{"formula": "Ta2ZnGa5", "sg": "P-4m2", "case": "(113) surface", "xc": "r²SCAN", "surface energy σ [J m-2]": 1.68}
{"formula": "AgAsF7", "sg": "Pnma, no. 62", "case": "(011) facet", "xc": "r²SCAN+rVV10", "surface energy σ [J m-2]": 0.17}
{"formula": "GaN4Ti8", "sg": "I4/m, no. 87", "case": "(130) facet", "xc": "r²SCAN", "surface energy σ [J m-2]": 2.24}
{"formula": "Hf2InPd2", "sg": "P4/mbm, no. 127", "case": "(100) facet", "xc": "r²SCAN", "surface energy σ [J m-2]": 1.74}
{"formula": "CoFe6Ge", "sg": "R-3m, no. 166", "case": "(0001) facet", "xc": "r²SCAN", "surface energy σ [J m-2]": 2.00}
{"formula": "Na3CaTbMo4O16", "sg": "P-1", "case": "(001) surface", "xc": "r²SCAN", "surface energy σ [J m-2]": 0.45}
{"formula": "beta-CrPO4", "sg": "Cmcm", "case": "(112) surface", "xc": "r²SCAN+U+rVV10", "surface energy σ [J m-2]": 1.27}
{"formula": "orthorhombic zinc tin nitride", "sg": "Pna21, no. 33", "case": "(210) facet", "xc": "r²SCAN+rVV10", "surface energy σ [J m-2]": 1.89}
{"formula": "Fe7V6", "sg": "R-3m, no. 166", "case": "(10-14) facet", "xc": "r²SCAN", "surface energy σ [J m-2]": 2.69}
{"formula": "silver indium molybdate (AgInMo2O8)", "sg": "P2/c, no. 13", "case": "(210) facet", "xc": "r²SCAN", "surface energy σ [J m-2]": 0.60}
{"formula": "Au2Sc2Tl", "sg": "P4/mbm, no. 127", "case": "(211) facet", "xc": "r²SCAN+rVV10", "surface energy σ [J m-2]": 1.39}
{"formula": "S2Sb2Te", "sg": "R3m, no. 160", "case": "(01-18) facet", "xc": "r²SCAN+rVV10", "surface energy σ [J m-2]": 0.29}
{"formula": "tin tungstate (SnWO4)", "sg": "Pnna, no. 52", "case": "(121) facet", "xc": "r²SCAN", "surface energy σ [J m-2]": 0.40}
{"formula": "Ge7Pb", "sg": "P-43m, no. 215", "case": "(310) facet", "xc": "DFT-LDA", "surface energy σ [J m-2]": 0.87}
{"formula": "Al4CoMg", "sg": "Cmcm, no. 63", "case": "(021) facet", "xc": "r²SCAN", "surface energy σ [J m-2]": 1.30}
{"formula": "alpha-germanium selenide", "case": "(201) facet", "xc": "r²SCAN+rVV10", "surface energy σ [J m-2]": 0.34}
{"formula": "CuNdS3Sr", "sg": "Pnma, no. 62", "case": "(101) facet", "xc": "r²SCAN", "surface energy σ [J m-2]": 0.61}
{"formula": "NNiZr3", "sg": "Cmcm, no. 63", "case": "(131) facet, non-spin-polarized", "xc": "r²SCAN", "surface energy σ [J m-2]": 2.06}
{"formula": "cubic niobium-tin", "case": "(321) facet", "xc": "r²SCAN+rVV10", "surface energy σ [J m-2]": 2.41}
{"formula": "B6O13Zn4", "sg": "I-43m, no. 217", "case": "(211) facet", "xc": "r²SCAN", "surface energy σ [J m-2]": 1.33}
{"formula": "NiTiZn2", "sg": "F-43m, no. 216", "case": "(210) facet, non-spin-polarized", "xc": "r²SCAN", "surface energy σ [J m-2]": 1.94}
{"formula": "PbSnTe2", "sg": "R-3m, no. 166", "case": "(10-14) facet", "xc": "r²SCAN", "surface energy σ [J m-2]": 0.21}
{"formula": "Ag16Cu8NiO32P7", "sg": "P1, no. 1", "case": "(011) facet", "xc": "r²SCAN", "remark": "perhaps lowered by a distortion", "surface energy σ [J m-2]": 0.51}
{"formula": "Hf3CuO", "sg": "Cmcm", "case": "(010) surface", "xc": "r²SCAN+rVV10", "surface energy σ [J m-2]": 1.89}